First-principles data

[HISS] single oxygen vacancy with an added NH unit near the amorphous La2O3/amorphous SiO2 heterointerface, 0.5 angstroms inside the La2O3 (amorphous) from interface 1 (remark: one site in one model; a metastable level in HSE06; the passivant doesn't stay bonded at the defect; its depth differs with its charge; the same calculation in HSE06 missed its lab check): thermodynamic charge-state transition energy (+2/+1) measured from the valence band top of amorphous La2O3 = 2.77 eV